BiAgSCl$_2$ (Cmcm, #63) by PBEsol → calculated bandgap energy 1.03 eV
ZrSeTe (P3m1, #156), 2D sheet, 2-layer-thick film by LDA (remark: doubtful) → work function 5.31 eV
V$_2$W$_2$S$_7$Te (P3m1, #156), point defect $\mathrm{P_{S}}$ (site 7 of 7), 4.76% P doping by PBE+D3(BJ) → a-axis lattice constant 3.197 Å, c 23.82 Å, mean distance between the dopant and its 3 nearest neighbours 2.431 Å, ΔV$_{atom}$/V$_{atom}$ -0.464 %
InGaSSe (P3m1) by PBE+D3 → directionally averaged hole effective mass (harmonic mean) 0.247 m_e
alpha-cesium chloride, point defect $\mathrm{V_{Cs}}^{×}$, 32 atoms per supercell by r2SCAN (remark: doubtful: the moment doesn't fit the electron count, so bands are partly filled on this k-mesh) → total spin magnetic moment of the cell 0.805 μ_B, maximum site-projected spin moment 0.026 μ_B
SiO2 (P6322), B substituting for Si, 1 in 12 by PBEsol → total spin magnetic moment of the cell 1 μ_B, maximum site-projected spin moment 0.159 μ_B
AlB2-type yttrium disilicide, (11$\bar{2}$0) face, 10.2 Å thin film by r2SCAN → work function 3.84 eV; vs expt.: YSi2 (phase not stated): work function 3.2 eV (thermionic emission)
AlGaN$_2$ (P1, #1), point defect $\mathrm{C_{N}}$ (site 3 of 6), 1 in every 12 substituted by LAK → total spin magnetic moment of the cell 1 μ_B, maximum site-projected spin moment 0.332 μ_B
chalcopyrite cadmium tin phosphide (I$\bar{4}$2d, #122) by r2SCAN → mean atomic volume 25.5 Å^3/atom
V2RuCoSi2 (Pmn21), (100) surface, 7.4 Å film by r2SCAN → work function 4.73 eV
MgBaSi (P4/nmm, #129), (100) face, 9.2 Å thin film by rev-vdW-DF2 (remark: doubtful: it includes the strain energy of another functional's geometry) → surface energy 0.87 J m-2
RbCsTeSe$_4$ (Cm, #8) by PBEsol → calculated bandgap energy 0.79 eV
Pt2GeSi (Pmn21), (100) surface, 7.2 Å film by LDA → DOS near E$_F$ (about ±0.2 eV) 0.405 states/eV per atom
TaVN2 (P3), neutral Ta-on-V antisite (site 1 of 3), 36-atom cell by r2SCAN → average outward displacement of the defect's nearest neighbors 0.040 Å, max. displacement of host atoms 0.048 Å
TiHf$_2$S$_6$ (C2/m, #12), 2D sheet, 2-layer-thick film by r2SCAN+D3(BJ) → cleaving energy 0.37 J m-2
AlIn$_2$Sc$_2$N$_5$ (R3m, #160), point defect $\mathrm{In_{Al}}^{×}$, 40 atoms per supercell by PBEsol → average outward displacement of the defect's nearest neighbors 0.110 Å, max. displacement of host atoms 0.115 Å